DFT results

Q: What does HSEsol give for a (110)-oriented surface of Ti3W2Zn (space group P4/mmm) (9.0-Å-thick slab)?
A: The work function Φ is 4.87 eV.

Q: What does vdW-DF3-opt2 give for a sheet of Co2AsTe2 (space group P63/mmc) (4 layers)?
A: The work function Φ is 4.85 eV.

Q: What does DFT (PBEsol) give for a (110)-oriented surface of half-Heusler MgCuSb (6.5-Å-thick slab)?
A: The work function Φ is 4.31 eV.

Q: What does DFT (r2SCAN) give for a (001) film of YZn3 (thickness ~10 Å, Hg replacing the outermost Zn atoms)?
A: The work function Φ is 3.64 eV.

Q: What does DFT (r2SCAN) give for a (110)-oriented surface of V3Mo2Rh (space group P4/mmm) (4.3-Å-thick slab)?
A: The work function Φ is 4.53 eV.

Q: What does hybrid DFT (HSE06) give for a (11-20)-oriented surface of Au3Ag2In (space group P-6m2) (7.4-Å-thick slab)?
A: The work function Φ is 4.43 eV.

Q: What does hybrid DFT (HSE06) give for a (010) film of Co2Ni3As2 (thickness: approx. 11 Å, indexing: ordered cell, substitution: Ru for outermost Co) (remark: doubtful: the cells may be in different spin or electronic states, so their differences needn't come from the stated change)?
A: The work function Φ is 4.36 eV.

Task: estimate the rMS-RPBEl result for a (001)-oriented surface of Pt4Sn (space group Imma) (22.0-Å-thick slab).
Answer: work function Φ 4.90 eV

Task: estimate the DFT (PBEsol) result for the (100) surface of MgCu5 (space group C2/m) (7.8 Å film).
Answer: work function Φ 4.60 eV

Q: What does HSEsol give for a (100)-oriented surface of Mo3Al8 (space group C2/m) (4.5-Å-thick slab)?
A: The work function Φ is 3.99 eV.

Q: What does WC give for the (010) surface of Mg4La2PtPd (space group Amm2) (8.5 Å film)?
A: The work function Φ is 2.70 eV.

Task: estimate the DFT (LDA) result for a (110)-oriented surface of Zr3Au (space group P4/mmm) (11.3-Å-thick slab).
Answer: work function Φ 4.06 eV